DFT results

1. CoTeSeBr₂ (space group Pm), wavelength: 1064, thickness: 10: r²SCAN+rVV10 minimum plasma frequency over polarization directions 0.66 eV, optical transmission window width above the lowest-energy plasmon 0.00 eV, 1064 nm reflectivity 52 %, plasmonic quality factor −ε1/ε2 at 1064 nm 0.00, CIE 1976 lightness (L*) 66, redness (a*) 3
2. Al₂CaSi₂ (space group P-3m1): DFT-PBEsol formation energy from the elements -0.3 eV per atom
3. SbAsS3 (space group C2): r²SCAN+rVV10 calculated density 3.86 g/cm³, cohesive energy (E_coh) 3.23 eV per atom [expt.: SbAsS3 (getchellite, P21/c): density 4.02 g/cm³ (from X-ray cell)]
4. Nd2Ti2O5Se2 (space group C2/m): DFT-r2SCAN formation energy from the elements -3.0 eV per atom
5. Na₅Ir₂HF₁₂ (space group P-1), spin-unpolarized: DFT-r2SCAN formation energy from the elements -2.3 eV per atom
6. CsAlS2 (space group C2/c): DFT (LDA) absorption length at 30.4 nm (TDDFT) 198.7 nm, absorption length at 58.4 nm (TDDFT) 15.7 nm, reflectance at a wavelength of 30.4 nm from time-dependent density functional theory 0.24 %, reflectance at a wavelength of 58.4 nm from time-dependent density functional theory 7.1 %, ratio of the absorption depth at 30.4 nm to that at 58.4 nm 12.7
7. In₄NiLu (space group Cmcm): DFT-r2SCAN bandwidth of hyperbolic dispersion 0.00 eV, CIE 1976 a,b chroma 2, CIE 1976 lightness (L*) 84, redness (a*) 1, CIE b* 1, minimum plasma frequency over polarization directions 3.25 eV
8. CdI2-type HfS₂: HSE06+D3 magnetic moment 0.0 μB/atom
9. BiSI (space group Pmmn): r²SCAN+rVV10 with independent particles and r²SCAN+rVV10's gap ion-clamped dielectric constant within the independent-particle approximation (IPA) 9.99, polarization anisotropy of the absorption onset 0.25 eV
10. TiNb2 (space group P-3m1): linear response in r²SCAN electron-phonon coupling constant 1.45
11. Ga₂TlMg₄Na (space group I4/mcm): DFT-r2SCAN atomic volume 22 Å³ per atom
12. HgCa₂N (space group P-3m1): r²SCAN+rVV10, from the optical spectrum ħω_p (Drude) 4.56 eV